PET-MAD-S 1.6 (machine-learned potential) run on hcp Pd, neutral N interstitial, 36-atom simulation cell, with respect to the elemental phases finished: formation energy = 0.85 eV
GGA-PBE run on ordered Ta0.5Nb0.5Al3 (space group C2/m, #12), neutral antisite Nb on the Al sublattice (next to 8 Al, 3 Nb and 1 Ta), 24-atom simulation cell, with respect to the elemental phases (remark: doubtful: it includes the strain energy of another functional's geometry) finished: formation energy = 1.89 eV
GGA-PBE run on tungsten molybdenum carbide WMo2C3 (space group P-6m2, #187), neutral N interstitial, 24-atom simulation cell, with respect to the elemental phases (remark: doubtful: it includes the strain energy of another functional's geometry) finished: formation energy = 4.38 eV
GGA-PBEsol run on barium niobium oxide Ba4Nb2O9 (space group P6_3/m, #176), neutral Ba vacancy defect (site 3 of 3), 30-atom simulation cell, with respect to the elemental phases finished: formation energy = 8.73 eV
PET-MAD-S 1.6 (machine-learned potential) run on TaSiC2 (space group P3m1, #156), neutral native Si interstitial, 36-atom simulation cell, with respect to the elemental phases finished: formation energy = 2.19 eV
GGA-PBE run on hafnium nickel antimonide Hf6NiSb2 (space group P31m, #157), neutral Sb vacancy defect, 27-atom simulation cell, with respect to the elemental phases finished: formation energy = 3.91 eV
rev-vdW-DF2 run on ScGe2SbTe5 (space group P3m1, #156), neutral Sc vacancy defect, 36-atom simulation cell, with respect to the elemental phases finished: formation energy = 4.28 eV
GGA-PBEsol run on gallium aluminum nitride Ga5AlN6 (space group P3m1, #156), neutral Al vacancy defect, 48-atom simulation cell, with respect to the elemental phases (remark: doubtful) finished: formation energy = 9.03 eV
GGA-PBE run on wurtzite AlN (space group P6_3mc, #186), neutral N vacancy defect, Al-rich limit, 36-atom supercell (remark: doubtful: it includes the strain energy of another functional's geometry) finished: formation energy = 3.10 eV
SCAN run on yttrium aluminum oxide YAlO3 (space group Pnma, #62), neutral antisite Al on the Y sublattice, 40-atom simulation cell, with respect to the elemental phases (remark: doubtful: it includes the strain energy of another functional's geometry) finished: formation energy = 3.89 eV
GGA-PBE run on magnesium zinc oxide Mg5ZnO6 (space group P-6m2, #187), neutral O vacancy defect (site 1 of 4), 36-atom simulation cell, with respect to the elemental phases finished: formation energy = 6.33 eV
MACE-MPA-0 (machine-learned potential) run on ordered In0.2Ga0.8P (space group Cm, #8), neutral Ga vacancy defect (site 3 of 4), 30-atom simulation cell, with respect to the elemental phases finished: formation energy = 3.03 eV
GGA-PBEsol run on tungsten selenide WSe2, neutral antisite Se on the W sublattice in a sheet, W-rich limit, 36-atom supercell finished: formation energy = 5.75 eV
rVV10 run on WMoS2Se2 (space group Pm), neutral S vacancy (site 2 of 4), 24-atom cell, from the pure elements finished: formation energy = 3.30 eV
PBE+D4 run on gallium indium nitride Ga2InN3 (space group P-3m1, #164), neutral O interstitial, 24-atom simulation cell, with respect to the elemental phases (remark: doubtful: it includes the strain energy of another functional's geometry) finished: formation energy = 1.32 eV
r²SCAN+rVV10 run on ZrTi3O8 (space group Pm), neutral O vacancy (site 2 of 8), 24-atom cell, from the pure elements (remark: doubtful: it includes the strain energy of another functional's geometry) finished: formation energy = 6.38 eV
LDA run on CuZrSiAs (space group P4/nmm, #129), neutral As vacancy defect, 32-atom simulation cell, with respect to the elemental phases (remark: doubtful: it includes the strain energy of another functional's geometry) finished: formation energy = 2.95 eV
PET-MAD-S 1.6 (machine-learned potential) run on AlGaNAs (space group P3m1, #156), neutral N vacancy defect, 36-atom simulation cell, with respect to the elemental phases finished: formation energy = 2.10 eV
r²SCAN run on intermetallic Co3NiFe8 (space group Pm-3m, #221), neutral antisite Ni on the Co sublattice, 24-atom simulation cell, with respect to the elemental phases (remark: doubtful: it includes the strain energy of another functional's geometry) finished: formation energy = -0.07 eV
revPBE+D3(BJ) run on SnSSe (space group P3m1, #156), neutral S vacancy defect (site 2 of 2), 24-atom simulation cell, with respect to the elemental phases (remark: doubtful: it includes the strain energy of another functional's geometry) finished: formation energy = 1.98 eV
MACE-MPA-0 (machine-learned potential) run on indium gallium phosphide In2GaP3 (space group P3m1, #156), neutral Ga vacancy defect, 24-atom simulation cell, with respect to the elemental phases finished: formation energy = 2.92 eV
r²SCAN run on Li4Mg3Cd (space group R-3m), neutral Li vacancy (next to 1 Cd, 6 Li and 7 Mg), 32-atom cell, from the pure elements (remark: doubtful: it includes the strain energy of another functional's geometry) finished: formation energy = 0.79 eV
PBE+D3(BJ) run on In3GaSe2S2 (space group R3m), neutral S vacancy (site 2 of 2), 32-atom cell, from the pure elements finished: formation energy = 2.55 eV
MACE-MPA-0+D3(BJ) (machine-learned potential) run on ordered Mg0.2Zn0.8O (space group R3m, #160), neutral Zn vacancy defect (site 1 of 4), 30-atom simulation cell, with respect to the elemental phases finished: formation energy = 5.05 eV
r²SCAN run on PdPt3Ge2Si2 (space group Pm, #6), neutral antisite Ge on the Pd sublattice, 32-atom simulation cell, with respect to the elemental phases (remark: doubtful: it includes the strain energy of another functional's geometry) finished: formation energy = 3.20 eV
GGA-PBEsol run on Ti2CN (space group R-3m, #166), neutral Ti vacancy defect, 28-atom simulation cell, with respect to the elemental phases finished: formation energy = 6.17 eV
GGA-PBE run on AlGa2As2Sb (space group Cm, #8), neutral antisite As on the Al sublattice (site 1 of 2), 36-atom simulation cell, with respect to the elemental phases (remark: doubtful) finished: formation energy = 1.75 eV
GGA-PBE run on ordered Hf0.5Zr0.5O2 (space group Pc, #7), neutral native Zr interstitial, 24-atom simulation cell, with respect to the elemental phases finished: formation energy = 4.68 eV
rev-vdW-DF2 run on MoSi3C4 (space group P3m1), neutral C vacancy (site 3 of 4), 32-atom cell, from the pure elements (remark: doubtful: it includes the strain energy of another functional's geometry) finished: formation energy = 1.49 eV
vdW-DF-cx run on lead tin oxide PbSn3O8 (space group Cmmm, #65), neutral O vacancy defect (site 2 of 3), 24-atom simulation cell, with respect to the elemental phases finished: formation energy = 2.37 eV
SevenNet-l3i5 (machine-learned potential) run on hafnium tin oxide HfSn3O8 (space group C2/m, #12), neutral O vacancy defect (site 3 of 3), 36-atom simulation cell, with respect to the elemental phases finished: formation energy = 4.41 eV
PET-OMat-S (machine-learned potential) run on WVS2Se2 (space group P-6m2), neutral W vacancy, 24-atom cell, from the pure elements (remark: doubtful: it includes the strain energy of another functional's geometry) finished: formation energy = 4.22 eV